DFT results

* amorphous InGaZnO4 of low density (5.24 g/cm³), O atom (bonded to 1 In and 3 Zn at 1.96 to 2.14 Å), defect-free, quenched sample 4: r2SCAN with semicore states (remark: such values missed their lab check; a learned potential made the glass) ¹⁷O NMR quadrupolar coupling parameter C_Q 2.25 MHz